{"compound": "uncharged aqueous species [GaCl₃(H₂O)]", "system": "tetrahedral, singlet", "method": "B3LYP-D4/C-PCM with no outer waters", "Ga–Cl bond length [Å]": 2.187, "distance between gallium and the coordinated water oxygen [Å]": 1.991}